Compound; Symmetry; Case; Theory; Remark; Highest zone-center phonon [cm⁻¹]
Co2N; Pnnm; +2.4% (001) biaxial strain, out-of-plane dimension fixed; DFT-HSE06; without LO-TO splitting; 604
Cu3Au-type CrPt3; -; -; DFT-r2SCAN; without LO-TO splitting; 210
Sc3InO; Pm-3m; -; DFT-PBEsol; without LO-TO splitting; 468
In5NP4; R3m; ε_[0001] = +3%, uniaxial; SevenNet-0 (machine-learned potential); without LO-TO splitting; 429
Ba2MnTeO6; Fm-3m; -; MACE-MPA-0 (machine-learned potential); "not the ground state; without LO-TO splitting"; 670
CsRbGeBr4; I4mm; +1% biaxial strain in the (110) plane; r2SCAN+D3(BJ)-ATM; without LO-TO splitting; 131
HfRuTiSi2; I-4m2; -; DFT-r2SCAN; without LO-TO splitting; 537
Cd2Si2PSbAs2; C2; -; DFT-HSE06; without LO-TO splitting; 459